Computed values

PBE+D3 run on cadmium mercury telluride (Cd₃HgTe₄) [P4̄3m] finished: volume = 34.5 Å^3/atom
DFT (PBE) run on hafnium chromium nitride (Hf₂CrN₃) [P3̄m1] finished: cell parameter a = 3.169 Å, lattice parameter c = 7.395 Å